Compound	Space group	Theory	Mean distance from Br to its 3 nearest neighbours [Å]	Mean distance from Cl to its 3 nearest neighbours [Å]
Cd4BrCl7	Pm	r2SCAN+D3(BJ)	2.752	2.644
KNaTeBr2Cl4	C2	r2SCAN	3.022	2.827